Formula	Space group	System	Method	Remark	Total spin magnetic moment of the cell [Bohr magnetons]	Maximum local spin moment [Bohr magnetons]
SnGe2Si13	P-42m	In substituting for Ge (site 1 of 2), 1 in 4	DD-PBE0	doubtful	0.500	0.044